Ca1 Mg4 Y1 in #216, Mn replacing Mg, 1/16 substitution; DFT-PBEsol; substitutional energy: 1.19 eV
zinc-blende gallium antimonide, Sn replacing Ga, 1/16 substitution; MACE-MPA-0 (machine-learned potential); substitutional energy: 0.46 eV
trigonal Se in P3221, Te substituting for Se, 1 in 27; PBE+D3(BJ); substitutional energy: 0.03 eV
VSi2 in P3112, Zn substituting for Si, 1 in 18; MACE-MPA-0 (machine-learned potential); substitutional energy: 1.17 eV